Q: What does LDA give for SnIn2Se2Te2 (R3m)?
A: The E_form is -0.36 eV atom⁻¹.

Task: estimate the SevenNet-0 (machine-learned potential) result for HfZr2N3 (Immm, No. 71).
Answer: E_form -1.74 eV atom⁻¹